First-principles data

Compound, Symmetry, Theory, net magnetization [μB per atom]
NaZn₄Bi₃, R-3m, GGA-PBE, 0.00
CuNBr, Cmce, r2SCAN+rVV10, 0.00